SevenNet-0 (machine-learned potential) gives BaCrSb2 [I4/mmm, No. 139] an E_form of -0.46 eV per atom.